PrSCl in P21/c, No. 14 by r2SCAN+rVV10 => minimum praseodymium–sulfur bond distance d_min 2.82 Å, minimum praseodymium–chlorine bond distance d_min 2.90 Å
intermetallic NdCuAl in P-62m, No. 189 by r²SCAN => plasma energy ħω_p 2.73 eV, root-mean-square Fermi velocity 2.98 ×10⁵ m/s, ρλ 22.0 ×10⁻¹⁶ Ω m², minimum plasma frequency 2.37 eV, Drude plasma energy (maximum over directions) 3.33 eV, resistivity–mean free path product along the best axis 14.7 ×10⁻¹⁶ Ω m²
potassium lanthanum tin sulfide K2La2SnS6 in C2/m, No. 12 by r2SCAN+rVV10 => absolute value of the nuclear quadrupole coupling constant of lanthanum 39.7 MHz, highest NQR transition frequency for La 8.47 MHz, electric field gradient V_zz at Sn -5.23 ×10²¹ V/m², tin electric field gradient (EFG) asymmetry parameter 0.21
palladium indium arsenide Pd8In2As in P4/mmm, No. 123 by r²SCAN => minimum palladium–arsenic bond distance d_min 2.50 Å, minimum palladium–indium bond distance d_min 2.82 Å, smallest palladium–palladium separation d_min 2.82 Å
C6H10CuN2O6S in P-1, No. 2 by r2SCAN+rVV10 => 2p-projected electron count per C site in the occupied bands 2.3, occupied C 2p band center relative to the valence band maximum -6.14 eV, 2p-projected electron count per O site in the occupied bands 4.7, occupied O 2p band center relative to the valence band maximum -4.12 eV, 3p-projected electron count per S site in the occupied bands 3.9, occupied S 3p band center relative to the valence band maximum -2.98 eV
copper scandium oxide Cu3ScO6 in Cmmm, No. 65 by r2SCAN shifted to the HSE06 gap => calculated offset of the absorption onset above the band gap 0.04 eV, E_onset (direct absorption, α = 10/μm) 2.27 eV, optical absorption coefficient for vertical transitions at a wavelength of 589 nm 5.9 per μm, η_max of an ideal 0.5 μm thick solar cell (direct transitions only) 25.9 %
Ag5Hg4P8Cl5 in C2/m, No. 12 by r²SCAN => elastic constant C46 1.5 GPa
ordered Hg0.5Zn0.5S in Pmc21, No. 26 by r²SCAN => 5d-projected electron count per Hg site in the occupied bands 10, occupied Hg 5d band center relative to the valence band maximum -6.41 eV, 3d-projected electron count per Zn site in the occupied bands 10, occupied Zn 3d band center relative to the valence band maximum -6.36 eV, 3p-projected electron count per S site in the occupied bands 5.1, occupied S 3p band center relative to the valence band maximum -2.73 eV
sodium actinium manganese oxide NaAc3Mn2O9 in P-3m1, No. 164 by r2SCAN+U => calculated band gap 2.85 eV
rubidium magnesium manganese bromide RbMgMnBr5 in C2/c, No. 15 by r2SCAN+U+rVV10 => average Bader volume of Rb 28.6 Å^3, average Bader volume of Mg 6.1 Å^3, average Bader volume of Mn 15.2 Å^3, average Bader volume of Br 40.5 Å^3
calcium manganese gallium oxide CaMn3Ga4O12 in Im-3, No. 204 by HSE => calculated band gap 0.00 eV
cesium platinum uranium sulfide Cs2Pt3US6 in Fmmm, No. 69 by r2SCAN+rVV10 => electron effective mass along a 1.1 m_e, m_e* along c 1.4 m_e, effective mass of electrons along the crystallographic b axis 18 m_e
Li4NiSbO6 in C2, No. 5 by r2SCAN+U => avg. spin mag. moment per Ni (own + induced) 1 Bohr magnetons
BaSr2 in Cmcm by r²SCAN => average Bader volume of Ba 55.3 Å^3, average Bader volume of Sr 57.6 Å^3
Mg2Sb in I4/mmm by r²SCAN => C_abs/V of a small sphere in water (400–700 nm) 9.7 μm²/μm³, C_abs/V of a small sphere in water (700–1350 nm) 2.1 μm²/μm³
intermetallic Cu3Ag in P4/nmm, No. 129 by r²SCAN => mean interband ε″ (800–2500 nm) 7.7
rubidium silver scandium chloride RbAgScCl6 in C2, No. 5 by r2SCAN+rVV10 => opposite-spin valence band edge below the VBM 0.28 eV, spin splitting between the conduction band edges 3.16 eV
C2H5O6P in P21/c, No. 14 by r2SCAN+rVV10 => energy above hull (E_hull) 102 meV/atom, cohesive energy per atom 4.63 eV per atom, density ρ 1.96 g cm⁻³
intermetallic NiPt4Cu3 in I4/mmm, No. 139 by r²SCAN => Fermi-level DOS projected onto Ni 3d orbitals (per eV per Ni atom) 1.08, Fermi-level DOS projected onto Pt 5d orbitals (per eV per Pt atom) 0.58, Fermi-level DOS projected onto Cu 3d orbitals (per eV per Cu atom) 0.32
NiSiSb in P21/c, No. 14 by r²SCAN => plasma energy ħω_p 1.77 eV, root-mean-square Fermi velocity 4.27 ×10⁵ m/s, ρλ 72.2 ×10⁻¹⁶ Ω m², minimum plasma frequency 1.60 eV, Drude plasma energy (maximum over directions) 1.89 eV, resistivity–mean free path product along the best axis 67.0 ×10⁻¹⁶ Ω m²
ordered Hf0.875Zr0.125O2 in P1, No. 1 by r²SCAN => valence-band separation E_v1 − E_v2 0.04 eV
zinc sulfide ZnS in P3m1, No. 156 by r²SCAN => electron effective mass for density of states calculations 0.20 m_e, effective DOS N_c (T = 300 K) 2.3e+18 cm^-3, energy difference between the first and second conduction bands 0.00 eV, hole effective mass 1.4 m_e, m*_DOS,h 1.9 m_e, effective density of states in the valence band at 300 K 6.8e+19 cm^-3; vs observed: ZnS (phase not stated): hole mass 0.58 m_e (300 K, zincblende and wurtzite not distinguished)
K2ZnGe2O6 in C2221 by r²SCAN => electron effective mass for density of states calculations 0.42 m_e, effective DOS N_c (T = 300 K) 6.9e+18 cm^-3, energy difference between the first and second conduction bands 1.36 eV, hole effective mass 4.4 m_e, m*_DOS,h 4.1 m_e, effective density of states in the valence band at 300 K 2e+20 cm^-3
intermetallic RuPdPt2 in R-3m, No. 166 by HSE => calculated band gap 0.00 eV